First-principles data

Li2ClF in P4/mmm / DFT-LDA (remark: doubtful: the cell and its end members may not have kept one structure) / ΔE_mix vs. Fm-3m LiF and Fm-3m LiCl 186.4 meV atom⁻¹